Calculated properties

Within DFT-PBEsol, Ni<sub>2</sub>In<sub>3</sub> (space group P-3m1) (-1.6% uniaxial deformation along [11-20]) is found to have a lowest optical phonon at the zone centre (negative if imaginary) of 110.0 cm⁻¹.

CaCu<sub>2</sub>O<sub>3</sub> (space group Cmmm) was studied in DFT-PBEsol, where its volume equals 11.7 Å³ per atom.

Cd<sub>2</sub>HgMgSe<sub>4</sub> (space group Pmm2) (using the Cd<sub>2</sub>HgMgS<sub>4</sub> cell parameters) was studied in DFT-HSE06, where its mean distance to the nearest neighbour equals 2.501 Å and its mean distance from the Se site to its 4 nearest neighbours equals 2.529 Å.

Within optB88-vdW, ScHfAuZn (space group P4mm) is found to have a volume of 18.8 Å³ per atom.

Within PET-OMAD-S+D3(BJ) (machine-learned potential), Mo<sub>3</sub>S<sub>3</sub>Se<sub>2</sub>Te (space group P3m1) is found to have a lowest optical phonon at the zone centre (negative if imaginary) of 29.01 cm⁻¹.

Within DFT-PBEsol, D022 vanadium trialuminide (-1.6% uniaxial deformation along [100]) is found to have a density of states within about 0.2 eV of the Fermi level of 0.249 states/eV per atom, a mean Fermi velocity of 2.030 10⁵ m/s, an energy relative to the unstrained cell of 2.212 meV/atom and a uniaxial stress, positive in tension of -3.057 GPa.

Zn<sub>3</sub>SnO (space group Pm-3m) was studied in DFT (LDA), where its density of states within about 0.2 eV of the Fermi level equals 0.382 states/eV per atom.

Within DFT-PBEsol, GeSi<sub>9</sub>C<sub>2</sub> (space group Pmm2) (+1.6% uniaxial deformation along [100]) is found to have a theoretical band gap of 0.00 eV.